Calculated properties

## MgCdZn2Te4 (P-4m2), neutral Cd-on-Te antisite (next to 2 Cd and 2 Zn), 32-atom cell
PBE results
mean outward relaxation of the nearest neighbours around the defect: 0.038 Å
largest host-atom relaxation distance: 0.091 Å

## Hg2SeS (P-4m2, tetragonal), neutral mercury-on-selenium antisite, 32-atom cell
LDA results
mean outward relaxation of the nearest neighbours around the defect: -0.013 Å
largest host-atom relaxation distance: 0.808 Å